DFT results

Task: estimate the ωB97M-V//ωB97X-D3(BJ) result for the gas-phase dissociation GeCl2(OEt)⁺ → GeCl(OEt) + Cl⁺ (remark: not checked against measurements).
Answer: reaction energy for dissociation at 0 K 6.87 eV

Q: What does ωB97M-V//ωB97X-D3(BJ) give for the gas-phase dissociation GeEtCl3⁻ → GeCl3 + C2H5⁻ (remark: not checked against measurements)?
A: The reaction energy for dissociation at 0 K is 4.74 eV.

Task: estimate the ωB97M-V//ωB97X-D3(BJ) result for the gas-phase dissociation Mg(iPr-amd)⁺ → Mg⁺ + iPr-amd (iPr-amd: N,N'-diisopropylacetamidinato) (remark: not checked against measurements).
Answer: reaction energy for dissociation at 0 K 4.43 eV

Task: estimate the ωB97M-V//ωB97X-D3(BJ) result for the Cl⁻ + MoHCl dissociation channel of isolated MoHCl₂⁻ (remark: not checked against measurements).
Answer: reaction energy for dissociation at 0 K 2.81 eV

Q: What does ωB97M-V//ωB97X-D3(BJ) give for Nb(NH₂)₄⁺ → NH₂⁺ + Nb(NH₂)₃ (gas phase) (remark: not checked against measurements)?
A: The reaction energy for dissociation at 0 K is 9.37 eV.

Q: What does ωB97M-V//ωB97X-D3(BJ) give for the gas-phase dissociation Zr(SH)3⁻ (rearranged) → Zr(SH)2⁻ + SH (remark: not checked against measurements)?
A: The reaction energy for dissociation at 0 K is 5.79 eV.

Q: What does ωB97M-V//ωB97X-D3(BJ) give for the gas-phase dissociation IrF2Cl2⁺ → IrFCl2 + F⁺ (remark: not checked against measurements; a ground state's spin is unsure)?
A: The reaction energy for dissociation at 0 K is 9.97 eV.

Task: estimate the ωB97M-V//ωB97X-D3(BJ) result for SH⁻ loss from Ta(SH)₄⁻ to form Ta(SH)₃ in the gas phase (remark: not checked against measurements; a ground state's spin is unsure; spin-contaminated).
Answer: reaction energy for dissociation at 0 K 2.89 eV

Task: estimate the ωB97M-V//ωB97X-D3(BJ) result for the I⁻ + Fe(CO)₃ dissociation channel of isolated FeI(CO)₃⁻ (remark: not checked against measurements; a ground state's spin is unsure).
Answer: reaction energy for dissociation at 0 K 2.16 eV

Q: What does ωB97M-V//ωB97X-D3(BJ) give for the gas-phase dissociation Cu(OAc)⁺ → Cu + OAc⁺ (rearranged) (remark: not checked against measurements; the double hybrid and the other functionals disagree)?
A: The reaction energy for dissociation at 0 K is 2.67 eV.

Q: What does ωB97M-V//ωB97X-D3(BJ) give for the gas-phase dissociation CuH(hfac)⁺ (rearranged) → CuH⁺ + hfac (hfac: hexafluoroacetylacetonato) (remark: not checked against measurements)?
A: The reaction energy for dissociation at 0 K is 4.94 eV.

Q: What does ωB97M-V//ωB97X-D3(BJ) give for the gas-phase dissociation N2⁺ → N⁺ + N (parent molecule: nitrogen) (remark: not checked against measurements; unsure, as CCSD(T) disagrees; may be wrong, to judge by measurements)?
A: The reaction energy for dissociation at 0 K is 8.38 eV.

Task: estimate the ωB97M-V//ωB97X-D3(BJ) result for the gas-phase dissociation InBr2I⁺ → InBrI + Br⁺ (remark: not checked against measurements).
Answer: reaction energy for dissociation at 0 K 5.10 eV

Task: estimate the ωB97M-V//ωB97X-D3(BJ) result for the H⁻ + HfH₂Cl dissociation channel of isolated HfH₃Cl⁻ (remark: not checked against measurements).
Answer: reaction energy for dissociation at 0 K 3.30 eV

Q: What does ωB97M-V//ωB97X-D3(BJ) give for the gas-phase dissociation Al(iPr)Cl2⁺ → AlCl2 + iPr⁺ (remark: not checked against measurements)?
A: The reaction energy for dissociation at 0 K is 1.43 eV.

Q: What does ωB97M-V//ωB97X-D3(BJ) give for CFBrI⁻(g) → CFI⁻(g) + Br(g) (remark: not checked against measurements)?
A: The reaction energy for dissociation at 0 K is 2.80 eV.

Task: estimate the ωB97M-V//ωB97X-D3(BJ) result for the gas-phase dissociation CH2SiMe3⁺ (rearranged) → CH3Si(CH2)CH3⁺ + CH3 (parent molecule: trimethylsilylmethyl radical) (remark: not checked against measurements).
Answer: reaction energy for dissociation at 0 K 3.60 eV

Q: What does ωB97M-V//ωB97X-D3(BJ) give for the gas-phase fragmentation [MoH₂F₄]⁺ (rearranged structure) → H⁺ + MoHF₄ (remark: not checked against measurements)?
A: The reaction energy for dissociation at 0 K is 6.78 eV.

Task: estimate the ωB97M-V//ωB97X-D3(BJ) result for the gas-phase dissociation MoCp2(NH2)2⁺ (rearranged) → MoCp(NH2)2⁺ + Cp (remark: not checked against measurements; a ground state's spin is unsure).
Answer: reaction energy for dissociation at 0 K 2.38 eV

Q: What does ωB97M-V//ωB97X-D3(BJ) give for the gas-phase dissociation Rh(chd)⁺ → Rh⁺ + chd (chd: 1,3-cyclohexadiene) (remark: not checked against measurements; unsure, as CCSD(T) disagrees; an atom's spin-orbit lowering may be too small)?
A: The reaction energy for dissociation at 0 K is 3.29 eV.

Task: estimate the ωB97M-V//ωB97X-D3(BJ) result for the gas-phase dissociation AlMe2(CF3)⁺ → AlMe2 + CF3⁺ (remark: not checked against measurements).
Answer: reaction energy for dissociation at 0 K 3.21 eV

Task: estimate the ωB97M-V//ωB97X-D3(BJ) result for MoS₃⁻(g) → MoS₂⁻(g) + S(g) (remark: not checked against measurements; unsure, as CCSD(T) disagrees).
Answer: reaction energy for dissociation at 0 K 5.00 eV

Task: estimate the ωB97M-V//ωB97X-D3(BJ) result for the gas-phase dissociation EtCpH⁺ → C7H9⁺ (SMILES C[CH]C1=CC=CC1) + H (parent molecule: 1-ethylcyclopentadiene) (remark: not checked against measurements).
Answer: reaction energy for dissociation at 0 K 2.09 eV

Q: What does ωB97M-V//ωB97X-D3(BJ) give for the gas-phase dissociation CH2FCN⁻ (much stretched) → CHFCN + H⁻ (parent molecule: fluoroacetonitrile) (remark: not checked against measurements)?
A: The reaction energy for dissociation at 0 K is 3.14 eV.

Q: What does ωB97M-V//ωB97X-D3(BJ) give for the F⁻ + IrFCl₂ dissociation channel of isolated IrF₂Cl₂⁻ (remark: not checked against measurements)?
A: The reaction energy for dissociation at 0 K is 4.56 eV.

Task: estimate the ωB97M-V//ωB97X-D3(BJ) result for the gas-phase dissociation GeCl2(OiPr)⁻ → GeCl(OiPr)⁻ + Cl (remark: not checked against measurements).
Answer: reaction energy for dissociation at 0 K 4.60 eV

Q: What does ωB97M-V//ωB97X-D3(BJ) give for SnFCl₂⁺ → SnCl₂⁺ + F (gas phase) (remark: not checked against measurements)?
A: The reaction energy for dissociation at 0 K is 3.77 eV.

Q: What does ωB97M-V//ωB97X-D3(BJ) give for the gas-phase dissociation RuCpEt(CO)2⁺ → RuCpEt(CO) + CO⁺ (remark: not checked against measurements)?
A: The reaction energy for dissociation at 0 K is 7.98 eV.

Q: What does ωB97M-V//ωB97X-D3(BJ) give for the gas-phase dissociation Mo(PhEt)2⁺ → Mo(PhEt)⁺ + PhEt (PhEt: ethylbenzene) (remark: not checked against measurements)?
A: The reaction energy for dissociation at 0 K is 4.17 eV.

Q: What does ωB97M-V//ωB97X-D3(BJ) give for the gas-phase dissociation Ti(SiMe3)Cl3⁺ (rearranged) → Ti(SiMe3)Cl2⁺ (rearranged) + Cl (remark: not checked against measurements; a ground state's spin is unsure)?
A: The reaction energy for dissociation at 0 K is 4.19 eV.

Q: What does ωB97M-V//ωB97X-D3(BJ) give for the gas-phase dissociation MoO2MeCl⁻ → MoO2Me + Cl⁻ (remark: not checked against measurements)?
A: The reaction energy for dissociation at 0 K is 3.16 eV.

Q: What does ωB97M-V//ωB97X-D3(BJ) give for the gas-phase dissociation Rh(CO)(CNMe)⁻ → Rh(CNMe)⁻ + CO (CNMe: methyl isocyanide) (remark: not checked against measurements; unsure, as CCSD(T) disagrees)?
A: The reaction energy for dissociation at 0 K is 2.33 eV.